Formula & Space group & System & experiment & Theory & Remark & Result \\
\hline
TiTa$_{2}$Ge$_{6}$ & - & thin film exposing the (001) face, ~14 Å slab cut parallel to {0001} of the hexagonal parent structure, with Zr occupying the outermost Ta sites & - & HSE06 & - & DOS near E$_{F}$ (about ±0.2 eV) 0.372 states/eV per atom \\
CdInGaO$_{4}$ & Cm & Ag at the Cd position, 1 out of 4 & - & HSE06 & - & a 10.89 Å; unit-cell edge length b 6.120 Å; unit-cell parameter c 6.328 Å; avg. dopant–NN distance (6 neighbors) 2.265 Å; volumetric strain based on volume per atom -0.442 % \\
Hf$_{8}$CN$_{5}$ & P1 & P at the N position (site 4 of 5), 1 out of 10 & - & LDA & - & DOS near E$_{F}$ (about ±0.4 eV) 0.475 states/eV per atom \\
HgGaTeI & P3m1 & freestanding sheet, 2 ML & - & r2SCAN+D3(BJ) & doubtful & E$_{vac}$ − E$_{VBM}$ 4.9 eV \\
HfNb$_{4}$MoN$_{6}$ & R3 & W at the Hf position, 1 out of 4 & - & BEEF-vdW & - & DOS near E$_{F}$ (about ±0.4 eV) 0.181 states/eV per atom \\
Cs$_{2}$TlVSe$_{4}$(100) slab & I$\bar{4}$2m & d$_{slab}$ = 4.2 Å & - & r2SCAN & - & E$_{vac}$ − E$_{VBM}$ 5.2 eV \\
Rh2Zn & I4/mmm & (001) surface, 10.9 Å film & - & r2SCAN & - & ⟨d$_{NN}$⟩ 2.616 Å; vertical distance between the film's topmost and bottommost nuclei 9.001 Å; minimum distance between any two atoms 2.601 Å \\
AuBa$_8$N$_2$ & C2/m, monoclinic & Sr$_\text{Ba}$ (6-fold site), 6.25% Sr doping & - & HSE06 & - & DOS near E$_{F}$ (about ±0.4 eV) 0.699 states/eV per atom \\
weissbergite (TlSbS$_{2}$) & P$\bar{1}$ & (100) surface, d$_{slab}$ = 8.6 Å & - & r2SCAN+SOC & - & E$_{vac}$ − E$_{VBM}$ 5.2 eV \\
NbRhAu(110) slab & I4mm & d$_{slab}$ = 9.5 Å & - & HSE06 & - & DOS near E$_{F}$ (about ±0.2 eV) 0.377 states/eV per atom \\
W$_{2}$Mo$_{5}$C$_{7}$ & P$\bar{6}$m2 & - & - & HSE12s & - & C$_{33}$ 1030 GPa; C$_{44}$ 317.8 GPa; VRH Poisson's ratio 0.206 \\
HfTi$_{2}$N(100) slab & Cmmm & d$_{slab}$ = 9.1 Å & - & HSE06 & - & calculated band gap 0.0 eV \\
Na$_{5}$InO$_{4}$(010) slab & Pmmn & d$_{slab}$ = 7.6 Å & - & LDA & - & electron affinity χ 2.5 eV \\
ScZr$_{2}$Al$_{3}$ & Imma & - & - & PBEsol & - & ΔH$_{f}$ -0.5 eV per atom \\
ZrAu$_{2}$Ga & - & thin film exposing the (110) face, film thickness ~9 Å & - & LDA & - & calculated band gap 0.0 eV \\
Rh$_{5}$Zn(101) slab & P4/mmm & d$_{slab}$ = 10.5 Å & - & PBEsol & - & calculated band gap 0.0 eV \\
TiNiSi$_{4}$ & C2/m & neutral Si antisite on the Ni site, 36-site supercell, all Δμ = 0 relative to the elemental phases & - & HSE06 & doubtful: it includes the strain energy of another functional's geometry & formation energy E$_{f}$ 3.7 eV \\
YTlSeTe & R3m & neutral Se interstitial, 28-atom supercell & - & HSE06 & - & calculated max. energy gap near E$_{F}$ 1.529 eV; calculated HOMO-LUMO energy gap ΔE$_{HL}$ 1.529 eV \\
orthorhombic Cu$_{2}$ZnSiSe$_{4}$ & - & As at the Si position, 1 out of 4 & undoped Cu2ZnSiSe4 (wurtz-stannite, Pmn21): band gap = 2.2 eV (300 K, indirect) & PBEsol & - & calculated max. energy gap near E$_{F}$ 0.568 eV; calculated HOMO-LUMO energy gap ΔE$_{HL}$ 0.000 eV \\
Ba2CuWO6 & I4/mmm & - & - & r2SCAN+rVV10 & - & calculated max. energy gap near E$_{F}$ 0.872 eV; calculated HOMO-LUMO energy gap ΔE$_{HL}$ 0.583 eV \\
ZrRh5Al4 & - & (101) film, about 9 Å thick (on the ordered crystal's own axes), with Ga for the outermost Al & - & HSE06 & - & calculated band gap 0.0 eV \\
AlN(110) slab & P4$_{2}$/mnm & d$_{slab}$ = 9.4 Å & AlN (P63mc): electron affinity = 1.9 eV & LDA & - & electron affinity χ 3.6 eV \\
HfNb$_{2}$C$_{2}$ & C2/m & Mo at the Nb position, 1 out of 14 & - & PBEsol & - & DOS near E$_{F}$ (about ±0.4 eV) 0.319 states/eV per atom \\
CaAuBiSe$_{3}$ & P2$_{1}$/m & - & - & PET-OMAD-S (machine-learned potential) & - & B$_{0}$ 45 GPa \\